Simulation summary

r2SCAN run on FrAgCu2TeSe (Cm), 1 + 1 superlattice finished: volume per atom = 35 Å³ per atom
LDA run on ordered SrMgSe₀.₅S₁.₅ (Pmm2) finished: volume per atom = 23 Å³ per atom
PBEsol run on GaAl3N2Bi2 (Cmm2) finished: volume per atom = 20 Å³ per atom
PET-OMAD-S (machine-learned potential) run on intermetallic MgCu₄Sn (F4̄3m), ε_biax = +2% in the (001) plane finished: volume per atom = 14 Å³ per atom
MS2 run on potassium barium mercury antimonide (KBaHgSb) (F4̄3m) finished: volume per atom = 35 Å³ per atom
optB88-vdW run on intermetallic Ta₃Mo (P4/nmm) finished: volume per atom = 17 Å³ per atom
r2SCAN run on intermetallic HfTiCu (P4/mmm) finished: volume per atom = 17 Å³ per atom
MACE-MPA-0 (machine-learned potential) run on Sc4GeSe2O (P2/m) finished: volume per atom = 18 Å³ per atom
rVV10 run on HgGeS (P3m1), -1.2% biaxial strain in the (0001) plane finished: volume per atom = 26 Å³ per atom
r2SCAN-L run on intermetallic TiTaMo₄ (Cmmm) finished: volume per atom = 16 Å³ per atom
r2SCAN+rVV10 run on calcium barium bromide (CaBa₂Br₆) (R3̄m) finished: volume per atom = 38 Å³ per atom
PET-OMat-S (machine-learned potential) run on zirconium antimonide (Zr₃Sb) (Pm3̄m) finished: volume per atom = 22 Å³ per atom